First-principles data

MnFeIr₂Co₂In₂ (space group P4̄m2) by BEEF-vdW -> formation energy from the elements -0.02 eV per atom